DFT results

Compound; Symmetry; Case; Method; Remark; Density of states N(E) averaged over approximately EF ± 0.2 eV [states/eV per atom]
BaMg₂Tl; Fm3̄m; -; r2SCAN meta-GGA; doubtful; 0.333
nickel sulphide; -; film, in (001) orientation,, thickness of about 14 Å, with substitution of the outermost S by Te; r2SCAN meta-GGA; -; 0.660
NiPtSi; I4̄m2; (100) facet, thickness t = 9.7 Å; r2SCAN meta-GGA; -; 0.398
Cd₂SSe; P4/mmm; (110) facet, thickness t = 8.3 Å; DFT-LDA; -; 0.169